Simulation summary

Within harmonic transition-state theory on rev-vdW-DF2, the reaction NH2* + O* → NH* + OH* on Co/Si-terminated CoSi(100) (remark: this method missed its lab check on barriers) is found to have a 200 °C forward rate constant per site at unit coverages, log10(k/s⁻¹) of 2.5, a 300 °C forward rate constant per site at unit coverages, log10(k/s⁻¹) of 4.3, a 400 °C forward rate constant per site at unit coverages, log10(k/s⁻¹) of 5.6 and a log10 of the reverse rate constant in s⁻¹ at 300 °C, per site at unit coverages of 7.5.
Within harmonic transition-state theory on r2SCAN+rVV10//rev-vdW-DF2, Mo(321): cyclo[C(CH2CH3)(O)CHCHCHCHCH]* → cyclo[C(CH2CH3)(O)CCHCHCHCH]* + H* (remark: the same calculation in rev-vdW-DF2 missed its lab check on barriers) is found to have a decadic logarithm of the forward rate coefficient in s⁻¹ at 200 °C of 4.6, a decadic logarithm of the forward rate coefficient in s⁻¹ at 300 °C of 6.1, a decadic logarithm of the forward rate coefficient in s⁻¹ at 400 °C of 7.2 and a log10 of the reverse rate constant in s⁻¹ at 300 °C, per site at unit coverages of 2.1.
Within harmonic transition-state theory on RPBE//rev-vdW-DF2, the formation of Al(CH3CH(CH2)CH3)3* and Cl* from Al(CH3CH(CH2)CH3)3Cl* on the Al-terminated (001) facet of θ-phase CuAl2 (remark: no saddle was found on the path) is found to have a decadic logarithm of the forward rate coefficient in s⁻¹ at 200 °C of 8.4, a decadic logarithm of the forward rate coefficient in s⁻¹ at 300 °C of 9.5, a decadic logarithm of the forward rate coefficient in s⁻¹ at 400 °C of 10.3 and a log10 of the reverse rate constant in s⁻¹ at 300 °C, per site at unit coverages of 10.0.
Within harmonic transition-state theory on r2SCAN+rVV10//rev-vdW-DF2, the reaction Ru(cyclo[CH2CHCHCHCHCH])(CO)3* → Ru(CO)3* + cyclo[CH2CHCHCHCHCH]* on Ru(10-11) (remark: the same calculation in rev-vdW-DF2 missed its lab check on barriers; the barrier may be too low, as DFT didn't follow the whole path) is found to have a decadic logarithm of the forward rate coefficient in s⁻¹ at 200 °C of 10.8, a decadic logarithm of the forward rate coefficient in s⁻¹ at 300 °C of 11.3 and a decadic logarithm of the forward rate coefficient in s⁻¹ at 400 °C of 11.6.
Within harmonic transition-state theory on r2SCAN+rVV10//rev-vdW-DF2, the dissociation of adsorbed CH3CH into adsorbed CH3C and H on Mo/N-terminated β-Mo2N(001) (remark: the same calculation in rev-vdW-DF2 missed its lab check on barriers) is found to have a decadic logarithm of the forward rate coefficient in s⁻¹ at 200 °C of 13.0, a decadic logarithm of the forward rate coefficient in s⁻¹ at 300 °C of 13.1, a decadic logarithm of the forward rate coefficient in s⁻¹ at 400 °C of 13.1 and a log10 of the reverse rate constant in s⁻¹ at 300 °C, per site at unit coverages of 6.9.
the bond-breaking step that turns adsorbed CH3C(CH)CH2 into adsorbed CH2C(CH)CH2 plus hydrogen adatom on Al/Ir-terminated IrAl(110) was studied in harmonic transition-state theory on rev-vdW-DF2 (remark: this method missed its lab check on barriers), where its decadic logarithm of the forward rate coefficient in s⁻¹ at 200 °C equals 4.8, its decadic logarithm of the forward rate coefficient in s⁻¹ at 300 °C equals 6.1, its decadic logarithm of the forward rate coefficient in s⁻¹ at 400 °C equals 7.1 and its log10 of the reverse rate constant in s⁻¹ at 300 °C, per site at unit coverages equals 8.3.
the elementary step *SiIOC(CH3)(CHC(CH3)(O)) → *acac + *SiI over PtSi(011) (Si-terminated, cell with b < a < c) (acac: acetylacetonate) was studied in harmonic transition-state theory on RPBE//rev-vdW-DF2 (remark: a much lower path may exist), where its decadic logarithm of the forward rate coefficient in s⁻¹ at 200 °C equals -1.4, its decadic logarithm of the forward rate coefficient in s⁻¹ at 300 °C equals 1.3, its decadic logarithm of the forward rate coefficient in s⁻¹ at 400 °C equals 3.3 and its log10 of the reverse rate constant in s⁻¹ at 300 °C, per site at unit coverages equals 2.9.
the reaction Ti(N(CH3)2)2CpN* + H* → Ti(N(CH3)2)CpN* + HN(CH3)2* on N/Ti-terminated TiN(100) was studied in harmonic transition-state theory on RPBE//rev-vdW-DF2, where its 200 °C forward rate constant per site at unit coverages, log10(k/s⁻¹) equals 4.1, its 300 °C forward rate constant per site at unit coverages, log10(k/s⁻¹) equals 5.7, its 400 °C forward rate constant per site at unit coverages, log10(k/s⁻¹) equals 6.9 and its log10 of the reverse rate constant in s⁻¹ at 300 °C, per site at unit coverages equals -7.0.
Within harmonic transition-state theory on rev-vdW-DF2, the reaction cyclo[CH(SiCl)CHCHCHCH]* → cyclo[CH(Si)CHCHCHCH]* + Cl* on Ru/Si-terminated CsCl-type RuSi(110) (remark: this method missed its lab check on barriers) is found to have a decadic logarithm of the forward rate coefficient in s⁻¹ at 200 °C of 1.4, a decadic logarithm of the forward rate coefficient in s⁻¹ at 300 °C of 3.3, a decadic logarithm of the forward rate coefficient in s⁻¹ at 400 °C of 4.7 and a log10 of the reverse rate constant in s⁻¹ at 300 °C, per site at unit coverages of 10.3.
the elementary step CH2C(O)CC(CH)O* + * → CH2C(O)CCO* + CH* on Ir(211) was studied in harmonic transition-state theory on RPBE//rev-vdW-DF2, where its decadic logarithm of the forward rate coefficient in s⁻¹ at 200 °C equals 0.6, its decadic logarithm of the forward rate coefficient in s⁻¹ at 300 °C equals 3.0, its decadic logarithm of the forward rate coefficient in s⁻¹ at 400 °C equals 4.6 and its log10 of the reverse rate constant in s⁻¹ at 300 °C, per site at unit coverages equals -0.4.
the surface reaction CH3NH2_ads → CH3_ads + NH2_ads on RuAl(100), Al termination was studied in harmonic transition-state theory on optB88-vdW//rev-vdW-DF2 (remark: the same calculation in rev-vdW-DF2 missed its lab check on barriers; the program warned about an electronic state), where its decadic logarithm of the forward rate coefficient in s⁻¹ at 200 °C equals -3.4, its decadic logarithm of the forward rate coefficient in s⁻¹ at 300 °C equals -0.4 and its decadic logarithm of the forward rate coefficient in s⁻¹ at 400 °C equals 1.7.
Within harmonic transition-state theory on optB88-vdW//rev-vdW-DF2, the reaction Al(CH3CH(CH2)CH3)2(CH3CH(CH3)O)* → Al(CH3CH(CH2)CH3)(CH3CH(CH3)O)* + CH3CH(CH2)CH3* on Al-terminated Al3Ti(110) (remark: the same calculation in rev-vdW-DF2 missed its lab check on barriers; no saddle, as the path falls straight to the products) is found to have a decadic logarithm of the forward rate coefficient in s⁻¹ at 200 °C of 11.5, a decadic logarithm of the forward rate coefficient in s⁻¹ at 300 °C of 11.6, a decadic logarithm of the forward rate coefficient in s⁻¹ at 400 °C of 11.6, a log10 of the reverse rate constant in s⁻¹ at 300 °C, per site at unit coverages of 9.7 and a log10 of the reaction probability per gas-surface collision at 300 °C of 0.0.
Within harmonic transition-state theory on RPBE//rev-vdW-DF2, the elementary step CH2CH* → C2H2* + H* on Si-terminated MoSi2(10-11) (hexagonal phase) (remark: the saddle has no imaginary mode on a rigid slab; the barrier may be too low, as DFT didn't follow the whole path) is found to have a decadic logarithm of the forward rate coefficient in s⁻¹ at 200 °C of 4.6, a decadic logarithm of the forward rate coefficient in s⁻¹ at 300 °C of 6.1, a decadic logarithm of the forward rate coefficient in s⁻¹ at 400 °C of 7.1 and a log10 of the reverse rate constant in s⁻¹ at 300 °C, per site at unit coverages of 4.4.
Within harmonic transition-state theory on r2SCAN+rVV10//rev-vdW-DF2, the surface reaction SiI4* → SiI3* + I* on the Ni-terminated δ-Ni2Si(100) surface (axes b < a < c) (remark: the same calculation in rev-vdW-DF2 missed its lab check on barriers; the saddle has no imaginary mode on a rigid slab; the barrier may be too low, as DFT didn't follow the whole path; it probably has a faster way to split; the saddle is mainly another motion than the bond's breaking) is found to have a decadic logarithm of the forward rate coefficient in s⁻¹ at 200 °C of 11.9, a decadic logarithm of the forward rate coefficient in s⁻¹ at 300 °C of 12.0, a decadic logarithm of the forward rate coefficient in s⁻¹ at 400 °C of 12.0, a log10 of the reverse rate constant in s⁻¹ at 300 °C, per site at unit coverages of -8.5 and a log10 of the reaction probability per gas-surface collision at 300 °C of 0.0.
Within harmonic transition-state theory on r2SCAN+rVV10//rev-vdW-DF2, the reaction SiCH3* → CH3* + Si* on Cu(111) (remark: the same calculation in rev-vdW-DF2 missed its lab check on barriers) is found to have a decadic logarithm of the forward rate coefficient in s⁻¹ at 200 °C of -4.3, a decadic logarithm of the forward rate coefficient in s⁻¹ at 300 °C of -1.3, a decadic logarithm of the forward rate coefficient in s⁻¹ at 400 °C of 0.8 and a log10 of the reverse rate constant in s⁻¹ at 300 °C, per site at unit coverages of 8.4.
Al–N(CH3)2 bond cleavage in Al(N(CH3)2)2Br* giving Al(N(CH3)2)Br* + N(CH3)2* on the Al termination of Al3Ta(110) was studied in harmonic transition-state theory on rev-vdW-DF2 (remark: this method missed its lab check on barriers), where its decadic logarithm of the forward rate coefficient in s⁻¹ at 200 °C equals 3.1, its decadic logarithm of the forward rate coefficient in s⁻¹ at 300 °C equals 4.9, its decadic logarithm of the forward rate coefficient in s⁻¹ at 400 °C equals 6.1, its log10 of the reverse rate constant in s⁻¹ at 300 °C, per site at unit coverages equals 7.1 and its log10 of the reaction probability per gas-surface collision at 300 °C equals 0.0.
the reaction NiCp(NO)* → Ni(Cp)* + NO* on Ni(111) was studied in harmonic transition-state theory on rev-vdW-DF2 (remark: this method missed its lab check on barriers), where its decadic logarithm of the forward rate coefficient in s⁻¹ at 200 °C equals 8.9, its decadic logarithm of the forward rate coefficient in s⁻¹ at 300 °C equals 9.7, its decadic logarithm of the forward rate coefficient in s⁻¹ at 400 °C equals 10.3, its log10 of the reverse rate constant in s⁻¹ at 300 °C, per site at unit coverages equals 6.8 and its log10 of the reaction probability per gas-surface collision at 300 °C equals 0.0.
Within harmonic transition-state theory on RPBE//rev-vdW-DF2, the elementary step CH3CH* + * → CH2CH* + H* on TaSi2(10-12) with Si termination is found to have a decadic logarithm of the forward rate coefficient in s⁻¹ at 200 °C of 5.2, a decadic logarithm of the forward rate coefficient in s⁻¹ at 300 °C of 6.5, a decadic logarithm of the forward rate coefficient in s⁻¹ at 400 °C of 7.4 and a log10 of the reverse rate constant in s⁻¹ at 300 °C, per site at unit coverages of 7.4.
the fragmentation of surface-bound SiH3CH3 into CH3 and SiH3 adsorbates on ZrSi2(021) (Si as the terminating layer, unit cell edges c < a < b) was studied in harmonic transition-state theory on rev-vdW-DF2 (remark: this method missed its lab check on barriers), where its decadic logarithm of the forward rate coefficient in s⁻¹ at 200 °C equals 1.0, its decadic logarithm of the forward rate coefficient in s⁻¹ at 300 °C equals 2.8, its decadic logarithm of the forward rate coefficient in s⁻¹ at 400 °C equals 4.1, its log10 of the reverse rate constant in s⁻¹ at 300 °C, per site at unit coverages equals -7.4 and its log10 of the reaction probability per gas-surface collision at 300 °C equals -8.9.
Within harmonic transition-state theory on rev-vdW-DF2, the surface reaction CHC_ads → CH_ads + C_ads at the Si-terminated (10-12) surface of NbSi2 (remark: this method missed its lab check on barriers) is found to have a decadic logarithm of the forward rate coefficient in s⁻¹ at 200 °C of 1.4, a decadic logarithm of the forward rate coefficient in s⁻¹ at 300 °C of 3.5, a decadic logarithm of the forward rate coefficient in s⁻¹ at 400 °C of 5.0 and a log10 of the reverse rate constant in s⁻¹ at 300 °C, per site at unit coverages of 6.2.
Within harmonic transition-state theory on RPBE//rev-vdW-DF2, the surface reaction CH3C(O)NCH2(ads) + O(ads) → CH3C(O)NCH(ads) + OH(ads) on Co(0001) is found to have a 200 °C forward rate constant per site at unit coverages, log10(k/s⁻¹) of 2.4, a 300 °C forward rate constant per site at unit coverages, log10(k/s⁻¹) of 4.3, a 400 °C forward rate constant per site at unit coverages, log10(k/s⁻¹) of 5.6 and a log10 of the reverse rate constant in s⁻¹ at 300 °C, per site at unit coverages of 6.1.
the reaction Rh(cyclo[CCHCHCHCH])* → Rh* + cyclo[CCHCHCHCH]* on Al/Rh-terminated RhAl(110) was studied in harmonic transition-state theory on RPBE//rev-vdW-DF2 (remark: the saddle has no imaginary mode on a rigid slab), where its decadic logarithm of the forward rate coefficient in s⁻¹ at 200 °C equals 5.5, its decadic logarithm of the forward rate coefficient in s⁻¹ at 300 °C equals 6.8, its decadic logarithm of the forward rate coefficient in s⁻¹ at 400 °C equals 7.7 and its log10 of the reverse rate constant in s⁻¹ at 300 °C, per site at unit coverages equals 12.5.
Within harmonic transition-state theory on optB88-vdW//rev-vdW-DF2, the reaction Ni(acac)* → Ni(CH3C(O)CHC(CH2)O)* + H* on Ni/Si-terminated NiSi(111) (acac: acetylacetonate) (remark: the same calculation in rev-vdW-DF2 missed its lab check on barriers; the barrier may be far too high, as the path may not begin at the reactant's lowest pose) is found to have a decadic logarithm of the forward rate coefficient in s⁻¹ at 200 °C of 1.6, a decadic logarithm of the forward rate coefficient in s⁻¹ at 300 °C of 3.5, a decadic logarithm of the forward rate coefficient in s⁻¹ at 400 °C of 4.9 and a log10 of the reverse rate constant in s⁻¹ at 300 °C, per site at unit coverages of 1.8.
dissociation of adsorbed NiCl into adsorbed Ni and adsorbed Cl on Al/Ni-terminated NiAl(110) was studied in harmonic transition-state theory on rev-vdW-DF2 (remark: this method missed its lab check on barriers), where its decadic logarithm of the forward rate coefficient in s⁻¹ at 200 °C equals 8.0, its decadic logarithm of the forward rate coefficient in s⁻¹ at 300 °C equals 8.8, its decadic logarithm of the forward rate coefficient in s⁻¹ at 400 °C equals 9.4 and its log10 of the reverse rate constant in s⁻¹ at 300 °C, per site at unit coverages equals 12.2.
ZnCl2(a) → ZnCl(a) + Cl(a) on the Rh(111) surface with a preadsorbed zinc density of 11.9 atoms/nm² (lateral cell area: 1.01 nm²) was studied in harmonic transition-state theory on optB88-vdW//rev-vdW-DF2 (remark: the same calculation in rev-vdW-DF2 missed its lab check on clean surfaces' barriers; the surface itself rearranges; an adsorbed state may be short-lived), where its decadic logarithm of the forward rate coefficient in s⁻¹ at 200 °C equals 12.2, its decadic logarithm of the forward rate coefficient in s⁻¹ at 300 °C equals 12.2 and its decadic logarithm of the forward rate coefficient in s⁻¹ at 400 °C equals 12.2.
the reaction CH3CC* → CH2CC* + H* on Al/Co-terminated CoAl(110) was studied in harmonic transition-state theory on RPBE//rev-vdW-DF2, where its decadic logarithm of the forward rate coefficient in s⁻¹ at 200 °C equals 1.6, its decadic logarithm of the forward rate coefficient in s⁻¹ at 300 °C equals 3.5, its decadic logarithm of the forward rate coefficient in s⁻¹ at 400 °C equals 4.8 and its log10 of the reverse rate constant in s⁻¹ at 300 °C, per site at unit coverages equals 3.9.
Within harmonic transition-state theory on r2SCAN+rVV10//rev-vdW-DF2, the CoSi2(111) surface reaction SiI3N(C(CH3)(NCH(CH3)2))(CH(CH3)2) → iPr-amd + SiI3 (Si termination, all species adsorbed) (iPr-amd: N,N'-diisopropylacetamidinate) (remark: the same calculation in rev-vdW-DF2 missed its lab check on barriers; a lower, chelated state may have been missed) is found to have a decadic logarithm of the forward rate coefficient in s⁻¹ at 200 °C of -11.2, a decadic logarithm of the forward rate coefficient in s⁻¹ at 300 °C of -7.1 and a decadic logarithm of the forward rate coefficient in s⁻¹ at 400 °C of -4.2.
the reaction CHC* → CH* + C* on Si-terminated TiSi(210) (axes b < c < a) was studied in harmonic transition-state theory on optB88-vdW//rev-vdW-DF2 (remark: the same calculation in rev-vdW-DF2 missed its lab check on barriers; the surface itself rearranges), where its decadic logarithm of the forward rate coefficient in s⁻¹ at 200 °C equals 3.6, its decadic logarithm of the forward rate coefficient in s⁻¹ at 300 °C equals 5.3, its decadic logarithm of the forward rate coefficient in s⁻¹ at 400 °C equals 6.5 and its log10 of the reverse rate constant in s⁻¹ at 300 °C, per site at unit coverages equals 8.7.